Simulation summary

HZO [#7], Zr-site La paired with Hf-site Ta, polar orthorhombic phase, Hf and Zr in alternate (001) planes, charge -1, spin 1/2, about C1 symmetry, nucleus: Ta with 7 O at 1.93 to 2.30 Å, part of the defect and with the most spin / PBEsol on HSE06 geometries (remark: transition-metal guests' couplings missed their lab check; the orbital term is left out, and may be large; the isotropic part lacks core polarization) / anisotropic hf constant b(¹⁸¹Ta) (defined by A∥ = a + 2b): -61.0 MHz
gallium arsenide, Ga-site Ta, charge +1, spin 1/2, about D2d symmetry, nucleus: Ta with 4 As at 2.50 Å, part of the defect and with the most spin / DD-PBE0 on HSE06 geometries (remark: transition-metal guests' couplings missed their lab check; the orbital term is left out, and may be large; the isotropic part lacks core polarization) / anisotropic hf constant b(¹⁸¹Ta) (defined by A∥ = a + 2b): -49.5 MHz
ferroelectric orthorhombic hafnium oxide, Hf-site La paired with Hf-site Ta, charge +1, spin 1/2, about C1 symmetry, nucleus: Ta with 7 O at 1.93 to 2.24 Å, part of the defect, 5.1 Å from the atom with the most spin / HSE (remark: transition-metal guests' couplings missed their lab check; a lower, rearranged state exists; the electron may be partly the host's own; the isotropic part lacks core polarization; in a test radical the isotropic part was over 25% off the all-electron value) / anisotropic hf constant b(¹⁸¹Ta) (defined by A∥ = a + 2b): 0.14 MHz
m-zirconia, Zr-site Ta, charge 0, spin 1/2, about C1 symmetry, nucleus: Ta with 7 O at 2.01 to 2.23 Å, part of the defect and with the most spin / HSE (remark: transition-metal guests' couplings missed their lab check; the orbital term is left out, and may be large; the isotropic part lacks core polarization; in a test radical the isotropic part was over 25% off the all-electron value) / anisotropic hf constant b(¹⁸¹Ta) (defined by A∥ = a + 2b): 78.7 MHz